Simulation summary

According to TASK, an O vacancy near the interface of amorphous Al2O3 on β-Ga2O3(-201) (1.1 Å into the β-Ga2O3 from interface 1, at a site bonded to 3 Ga) (remark: one site in one model; a metastable level in HSE06; the same calculation in HSE06 missed its lab check) has a transition level above valence band of β-Ga2O3 (+1/0) of 1.25 eV. According to r²SCAN, a V_O–2H complex near the a-SiO₂/β-Ga₂O₃(-201) interface (1.0 Å into β-Ga₂O₃ from interface 1) (remark: one site in one model; a metastable level in HSE06; the passivant doesn't stay bonded at the defect; includes a wider rearrangement of the stack; the same calculation in HSE06 missed its lab check) has a transition level above valence band of β-Ga2O3 (+4/+3) of 2.52 eV.